Task: estimate the r2SCAN+rVV10 result for a Fe dopant on an Ir site in tetragonal TaMnIr2 (P4/mmm) (1 out of 16).
Answer: average DOS within approximately ±0.4 eV of the Fermi level 0.551 states/eV per atom, spin polarization near the Fermi level -30.48 %, cell spin magnetic moment 31.11 μ_B and largest local spin magnetic moment μ_spin 3.662 μ_B

Task: estimate the r2SCAN+D3(BJ) result for a neutral O interstitial in orthorhombic RuRh3Al4 (Pmmm) (vs. pure elements, 32 atoms/cell).
Answer: defect formation energy 0.9 eV